Within DFT-r2SCAN, Cu6TiVSe8 (P-4m2) is found to have a quadrupole coupling size (V) of 0.557 MHz and a highest NQR line (V) of 0.119 MHz.
SrFeGaP (P4/nmm) was studied in DFT-r2SCAN, where its mean Bader basin volume (Sr) equals 20.0 Å³, its mean Bader basin volume (Fe) equals 11.8 Å³, its mean Bader basin volume (Ga) equals 27.9 Å³ and its mean Bader basin volume (P) equals 24.5 Å³.